{"formula": "hydroxylated monoclinic HfO2(-111), with 2.3 terminal OH and 2.3 bridging OH per nm²", "case": "C atom (in C2H6GaO; bonded to 3 H and C) of the adsorbed product of the step O-GaEt2* + H2O → O-GaEt(OH)* + C2H6 (earlier: GaEt3 binds at O-H and loses Et as C2H6), coverage 0.76 per nm²", "xc": "r2SCAN ΔSCF on r2SCAN+rVV10 geometries", "remark": "its lab check passed, but had no case like this; the product may have lower forms", "core-level C 1s binding energy (from the vacuum level of the adsorbate-free surface, calibrated to one measured line) [eV]": 290.15}
{"formula": "H/Si(110) (1 ML, one H on each top Si)", "case": "C atom (in CH3O2; bonded to 2 H and 2 O) of reacted HCOOH (turned into CH3O2 (with H from the slab, on Si)), 0.80 nm⁻² coverage", "xc": "PBEsol ΔSCF on r2SCAN+rVV10 geometries", "remark": "other products may be lower", "core-level C 1s binding energy (from the vacuum level of the adsorbate-free surface, calibrated to one measured line) [eV]": 292.50}